DFT results

| crystal | symmetry | functional | formation energy of the most stable exchange antisite pair [eV] |
|---|---|---|---|
| Ni5InP | P4/mmm | r²SCAN | 2.23 |
| WGaAl$_{4}$ | P6$_{3}$22 | r²SCAN | -0.06 |
| LiRh$_{2}$Sn | Fm$\bar{3}$m | r²SCAN | 1.58 |
| KAl$_{2}$Ge | P4/nmm | r²SCAN | 1.19 |
| BaCo$_{2}$In$_{6}$Ga$_{3}$ | P6/mmm | r²SCAN | 0.37 |
| ThAuSi | P-6m2 | r²SCAN | 0.56 |